Computed values

Crystal  Symmetry  Case  Theory  Remark  Defect formation energy [eV]
Sn$_3$Si$_3$N$_8$  P-6, no. 174  neutral nitrogen vacancy defect (Vac$_{N}$) (next to 3 Sn), 28-atom cell, chemical potentials of the pure elements  BLYP  doubtful: it includes the strain energy of another functional's geometry  0.65
tetragonal PTO  -  neutral titanium vacancy defect (Vac$_{Ti}$), 30-atom cell, chemical potentials of the pure elements  DFT (PBEsol)  doubtful  12.08
Sn$_3$SiGe$_4$  Cm, no. 8  neutral germanium vacancy defect (Vac$_{Ge}$) (next to 3 Ge and 1 Si), -0.5% biaxial strain in the (11-20) plane of the ordered structure, 32-atom supercell, referenced to the pure elements  DFT-LDA  doubtful: it includes the strain energy of another functional's geometry  2.37
IrO2  P42/mnm  neutral Ir vacancy, 24-atom cell, Ir-rich  MACE-MPA-0 (machine-learned potential)  -  2.80
Ge$_2$SiN$_4$  Cc, no. 9  neutral nitrogen vacancy defect (Vac$_{N}$) (site 2 of 4), 28-atom cell, chemical potentials of the pure elements  revPBE+D3  doubtful: it includes the strain energy of another functional's geometry  3.21
In$_2$Al$_3$N$_5$  R-3m, no. 166  neutral nitrogen vacancy defect (Vac$_{N}$) (site 1 of 3), 40-atom cell, chemical potentials of the pure elements  SevenNet-0 (machine-learned potential)  -  2.26
GaAl2As3  P3m1  neutral Al vacancy (site 2 of 2), 24-atom cell, from the pure elements  r2SCAN meta-GGA  doubtful: it includes the strain energy of another functional's geometry  4.39
BiSbTe2  P3m1  neutral Bi vacancy (site 2 of 3), 36-atom cell, from the pure elements  rVV10  doubtful: it includes the strain energy of another functional's geometry  1.29
In$_2$GaTe$_2$Se  P3m1, no. 156  neutral tellurium antisite on the gallium site (Te$_{Ga}$), 24-atom cell, chemical potentials of the pure elements  DFT-LDA  doubtful: it includes the strain energy of another functional's geometry  0.81
TaWMoN$_3$  R3, no. 146  neutral molybdenum antisite on the tantalum site (Mo$_{Ta}$), 24-atom cell, chemical potentials of the pure elements  MACE-MPA-0 (machine-learned potential)  -  1.38
pentatantalum trisilicide (Ta$_5$Si$_3$)  Fmmm, no. 69  neutral silicon vacancy defect (Vac$_{Si}$) (10-fold site), 32-atom cell, Si-rich growth conditions  DFT-LDA  doubtful: it includes the strain energy of another functional's geometry  4.58
nickel trialuminide (NiAl$_3$)  Cmmm, no. 65  neutral aluminum vacancy defect (Vac$_{Al}$) (next to 8 Al and 4 Ni), 48-atom cell, Ni-rich growth conditions  DFT (PBE)  doubtful: it includes the strain energy of another functional's geometry  0.55
Mg2Ga3AlO8  Cm  neutral Mg-on-Ga antisite (4-fold site), 28-atom cell, from the pure elements  PBE+D3  doubtful: it includes the strain energy of another functional's geometry  0.15
LaAlSi  I4$_1$md, no. 109  neutral aluminum antisite on the lanthanum site (Al$_{La}$), 30-atom cell, chemical potentials of the pure elements  PBEsol+D3(BJ)  doubtful: it includes the strain energy of another functional's geometry  4.40
Ge$_7$Si$_5$  Cm, no. 8  neutral silicon vacancy defect (Vac$_{Si}$) (site 4 of 5), 36-atom cell, Ge-rich growth conditions  AM05  doubtful: it includes the strain energy of another functional's geometry  2.90
LiNbO3-type magnesium metasilicate  -  neutral silicon antisite on the magnesium site (Si$_{Mg}$), 40-atom cell, chemical potentials of the pure elements  DFT (PBEsol)  -  5.53
SnGe$_4$  Cm, no. 8  neutral tin vacancy defect (Vac$_{Sn}$), 30-atom cell, Ge-rich growth conditions  DFT (PBEsol)  -  2.44
monoclinic yttria  C2/m, no. 12  neutral yttrium vacancy defect (Vac$_{Y}$) (site 2 of 3), 30-atom cell, O-rich growth conditions  BLYP  doubtful: it includes the strain energy of another functional's geometry  3.16
LaZnSbO  P4/nmm, no. 129  neutral zinc vacancy defect (Vac$_{Zn}$), 32-atom cell, chemical potentials of the pure elements  DFT (PBE)  doubtful  0.33
Al4 S2 Se1 Te1  -  neutral Vac_Te in a sheet, pure-element reservoirs, 32-atom supercell  LAK  doubtful: it includes the strain energy of another functional's geometry  1.98
CdHg3Se4  P-42m  neutral Hg vacancy (site 2 of 2), under -0.5% of biaxial strain in the (001) plane, 32-atom cell, from the pure elements  PET-MAD-S 1.6 (machine-learned potential)  -  1.89
InGaAsBi  R3m, no. 160  neutral bismuth vacancy defect (Vac$_{Bi}$), 28-atom cell, chemical potentials of the pure elements  PW91  doubtful: it includes the strain energy of another functional's geometry  1.89
SnSi3Ge4  Cm  neutral Si-on-Ge antisite (site 2 of 4), 32-atom cell, from the pure elements  DFT (PBEsol)  doubtful: it includes the strain energy of another functional's geometry  0.08
WMoSi$_4$  P4/mmm, no. 123  neutral molybdenum vacancy defect (Vac$_{Mo}$), 24-atom cell, chemical potentials of the pure elements  PW91  doubtful: it includes the strain energy of another functional's geometry  3.78